the study of doping limits (r²SCAN, against HSE06's band edges) predicts that tetragonal CdTl2GeTe4 (I-42m) has a n-type doping limit below the conduction-band bottom of 0.22 eV. the study of doping limits (r²SCAN+rVV10, against HSE06's band edges) gives rhombohedral InPrTe2 (R-3m) a n-type doping limit below the conduction-band bottom of 0.35 eV and a p-type doping limit above the valence-band top of -0.63 eV.